First-principles data

harmonic transition-state theory on optB88-vdW//rev-vdW-DF2 gives *SiCl2I → *SiCl2 + *I on CoSi2(111) (Si-terminated) (remark: the same calculation in rev-vdW-DF2 missed its lab check on barriers) a log10 kf(200 °C) in s⁻¹ of 11.4, a log10 kf(300 °C) in s⁻¹ of 11.5, a log10 kf(400 °C) in s⁻¹ of 11.7 and a log10 of the reverse reaction rate per site in s⁻¹ at unit coverages and 300 °C of 8.5.

r2SCAN+rVV10 predicts that polar orthorhombic (Pca21) ZrO2 with Cd on 9.38% of the cation sites and compensating vacancies on 4.69% of the O sites (stress-free, one quasi-random Zr29Cd3O61 cell) (remark: the polar phase is strongly distorted) has an average Bader charge of Cd of 1.35 e, an average Bader charge of Zr of 2.68 e and an average Bader charge of O of -1.34 e.